Simulation summary

According to r2SCAN+rVV10, CsBeAs [C2/m] has an effective mass of electrons along the crystallographic b axis of 0.45 mₑ, an electron effective mass m* along a direction tilted 15° from the reciprocal axis a* of 0.81 mₑ and a m_e* (15° from [001]) of 2.6 mₑ.
At the r2SCAN+rVV10 level, Cs2TcIBr5 [I4mm] shows an electron mass m* in the basal (ab) plane of 2.3 mₑ.
According to r2SCAN+U, MgNiCrO(PO4)2 [Pnma] has an effective mass of electrons along the crystallographic b axis of 6.0 mₑ and a m_e*[001] of 36 mₑ.
At the r2SCAN+U level, LiFePO4 (lithium iron(II) phosphate) [Pnma] shows a m_e*[001] of 14 mₑ.
According to r2SCAN+rVV10, C3H10I3NO3Pb [C2] has an effective mass of electrons along the crystallographic b axis of 0.096 mₑ and a m_e*[001] of 3.8 mₑ.
At the r²SCAN level, KFeNpN3 [P-1] shows an electron effective mass m* along a direction tilted 9° from the reciprocal axis a* of 0.80 mₑ, a conduction-band effective mass at 8° from [01−1] of 3.8 mₑ and a conduction-band effective mass at 3° from [011] of 39 mₑ.
According to r2SCAN+rVV10, Fr2MnTe2 [Ibam] has a m_e* along a of 0.31 mₑ, an effective mass of electrons along the crystallographic b axis of 0.32 mₑ and a m_e*[001] of 0.32 mₑ.
According to r2SCAN+rVV10, Rb2Th(SH)2S2 [C2/m] has a m_e*[001] of 0.62 mₑ, an effective mass of electrons along the crystallographic b axis of 0.73 mₑ and a conduction-band effective mass along the bc-plane normal of 26 mₑ.
According to r²SCAN, NdEr3S6 [P21/m] has an effective mass of electrons along the crystallographic b axis of 0.40 mₑ, an electron effective mass in a direction tilted 14 degrees from the perpendicular to the ab plane of 0.90 mₑ and a m_e* at 14° from a of 1.5 mₑ.
At the r²SCAN level, SmVO4 (samarium orthovanadate) [I41/amd] shows an electron mass m* in the basal (ab) plane of 1.3 mₑ and a m_e*[001] of 0.97 mₑ.
At the r2SCAN+U level, PbV6O11 [Cc] shows an electron effective mass m* along a direction tilted 21° from the reciprocal axis a* of 7.7 mₑ, a conduction-band effective mass at 3° from [10−1] of 14 mₑ and an effective mass of electrons along the crystallographic b axis of 30 mₑ.
At the r²SCAN level, ScInIrO6 [P-31c] shows an electron mass m* in the basal (ab) plane of 3.4 mₑ and a m_e*[001] of 3.0 mₑ.
According to r2SCAN+rVV10, Cs2Ho2PaS6 [C2/m] has an electron effective mass m* along a direction tilted 10° from the reciprocal axis a* of 1.1 mₑ, an effective mass of electrons along the crystallographic b axis of 1.2 mₑ and a m_e* (10° from [001]) of 1.2 mₑ.
At the r2SCAN+rVV10 level, Na2UNp2S6 [C2/m] shows a m_e* along a of 0.92 mₑ, an effective mass of electrons along the crystallographic b axis of 1.4 mₑ and an effective mass of electrons along the ab-plane normal of 20 mₑ.
According to r²SCAN, CaCoHf2N4 [Cmcm] has a m_e* along a of 0.52 mₑ, an effective mass of electrons along the crystallographic b axis of 1.8 mₑ and a m_e*[001] of 4.7 mₑ.
At the r²SCAN level, Li5Ce5Si4N12 [P-4b2] shows an electron mass m* in the basal (ab) plane of 5.7 mₑ and a m_e*[001] of 4.1 mₑ.